Computed values

Formula	Space group	Functional	Atomic volume [Å³/atom]
RbSbTe2	R3m	OFR2	36.4